DFT results

Task: estimate the hybrid DFT (HSE06) result for Mg₂NbPt₃Sb₃ (Cc).
Answer: calculated bandgap energy 0.76 eV

Q: What does hybrid DFT (HSE06) give for Na₄BaSb₂ (R3̄m)?
A: The calculated bandgap energy is 1.42 eV.

Q: What does hybrid DFT (HSE06) give for LuTeCl (Pmmn)?
A: The calculated bandgap energy is 1.79 eV.

Q: What does hybrid DFT (HSE06) give for BaZnVF₇ (P2₁/c)?
A: The calculated bandgap energy is 3.61 eV.

Q: What does hybrid DFT (HSE06) give for LiBa₃Ru₂O₉ (Cmcm)?
A: The calculated bandgap energy is 0.53 eV.

Q: What does DFT (r2SCAN) give for RaRhF₅ (Immm)?
A: The calculated bandgap energy is 0.48 eV.

Task: estimate the r²SCAN+U result for Bi4CoFe3O8(AsO4)4 (P-1).
Answer: calculated bandgap energy 0.00 eV

Task: estimate the hybrid DFT (HSE06) result for LiTl₂VO₄ (Cmc2₁).
Answer: calculated bandgap energy 4.23 eV

Q: What does DFT (r2SCAN) give for SrRh(PO4)2 (C2/m)?
A: The calculated bandgap energy is 0.20 eV.

When CaF2 (Fm-3m) is measured, the band gap is 12.0 eV (approximate value).
Task: estimate the GW (G0W0@r²SCAN) result for alpha-CaF₂.
Answer: calculated bandgap energy 11.55 eV

Q: What does hybrid DFT (HSE06) give for Sr₄LaMn₅O₁₃ (P2/m)?
A: The calculated bandgap energy is 0.00 eV.

Q: What does r²SCAN+rVV10 give for C17H14ClCuN5O2 (P-1)?
A: The calculated bandgap energy is 1.04 eV.